Simulation summary

WLa6O12 (space group R-3)
functional: HSE06 hybrid DFT
theoretical band gap: 4.59 eV

C12H32S2Si4 (space group P-1)
functional: r²SCAN+rVV10
energy of formation: -0.17 eV per atom

BiCuBaAs (space group P4/nmm)
functional: r²SCAN+rVV10
wavelength (dip in reflectance): 510 nm
reflectance (dip in reflectance): 25 %

AgMg3Sr (space group P2_1/m)
functional: r2SCAN meta-GGA
permittivity at 633 nm (ε1): -15
permittivity at 633 nm (ε2): 13

Cu2Pt6Ni (space group Fmmm)
functional: r2SCAN meta-GGA
nearest neighbours (Ni–Pt): 2.62 Å
nearest neighbours (Pt–Cu): 2.62 Å

V6O13 (space group C2/m)
functional: r²SCAN+U
mean Bader charge (V): 2.27 e
mean Bader charge (O): -1.05 e

CoLa2O5 (space group P1)
functional: HSE06 hybrid DFT
sizes of the largest moments within atomic spheres (Co): 2.30 μB
sizes of the largest moments within atomic spheres (O): 0.19 μB

Ni13Lu4C4 (space group Cmmm)
functional: r2SCAN meta-GGA
states at the Fermi level per eV per atom of its element (Lu 5d): 0.24
states at the Fermi level per eV per atom of its element (Lu 4f): 0.002
states at the Fermi level per eV per atom of its element (Ni 3d): 0.51
states at the Fermi level per eV per atom of its element (C 2p): 0.22

Ba3OSeS (space group P2_1/m)
functional: r²SCAN+rVV10
energy of formation: -2.45 eV per atom

Ga6Y2Sr (space group P6/mmm)
functional: r2SCAN meta-GGA
plasma frequency: 3.71 eV
rms Fermi velocity: 5.52 ×10⁵ m/s
resistivity times mean free path: 21.4 ×10⁻¹⁶ Ω m²
lowest plasma frequency: 3.70 eV
highest plasma frequency: 3.72 eV
resistivity times mean free path along best axis: 19.4 ×10⁻¹⁶ Ω m²

TaInCoS3 (space group P2_1/m)
functional: r2SCAN meta-GGA
resistivity times mean free path along worst axis: 250 ×10⁻¹⁶ Ω m²
spin polarisation of current: 7 %

InZn6Ca2 (space group P-3m1)
functional: r2SCAN meta-GGA
unscreened plasma energy of free electrons: 5.26 eV
least unscreened plasma energy over polarisations: 5.21 eV
lowest plasmon: 11.78 eV
plasmonic quality −ε1/ε2 at 633 nm: 1.2
sunlight absorbed by an opaque piece: 24 %
daylight through a 10 nm film: 25 %